Formula  Symmetry  Theory  Color coordinate L*  Redness (a*)  Yellowness (b*)  CIELAB chroma C*
PtAg2Au  C2/m  DFT (r2SCAN)  80  1  6  6
RhPd3Cu12  No. 123  DFT (r2SCAN)  83  0.00  6  6
SrPdPtSi2  No. 119  DFT (r2SCAN)  79  0.00  26  26
WMoCr2  No. 225  DFT (r2SCAN)  82  -2  1  3
Mg4Ag5Sn  No. 123  DFT (r2SCAN)  91  -2  0.00  2
Y2RhAl3  No. 194  DFT (r2SCAN)  78  -4  10  11
Ba3Ag2Zn  No. 123  DFT (r2SCAN)  67  -2  -18  18
La3TiSb5  No. 193  r²SCAN+rVV10  74  4  -1  4
ScHfNi2  No. 225  DFT (r2SCAN)  68  -2  -3  3
SrTiNbIr2  No. 119  DFT (r2SCAN)  72  -2  1  2
WPt5Zn4  No. 123  DFT (r2SCAN)  83  0.00  7  7
cubic PdSe2  -  DFT (r2SCAN)  71  -1  -6  6
ScMg4Pt15  No. 123  DFT (r2SCAN)  84  -4  -2  5
Y6Ir2Te3Se  No. 12  r²SCAN+rVV10  64  -3  -8  9
Ti3Nb2B6  No. 65  DFT (r2SCAN)  75  4  1  4
NbGa2Al  No. 119  DFT (r2SCAN)  77  3  -3  4
Fe2Zn  No. 164  DFT (r2SCAN)  77  1  -2  2
NbRhAuZn  No. 99  DFT (r2SCAN)  81  -1  9  9
MgGa3  Pmm2  DFT (r2SCAN)  95  1  -1  1
TiNiCuGa  F-43m  DFT (r2SCAN)  72  -2  -1  2
SrReO2N  No. 51  DFT (r2SCAN)  67  0.00  5  5
TaNbSi2Sb2  No. 99  DFT (r2SCAN)  75  0.00  -6  6
ScCu4Zn  No. 216  DFT (r2SCAN)  83  -1  7  7
Pd7SnAs2  No. 139  DFT (r2SCAN)  80  0.00  9  9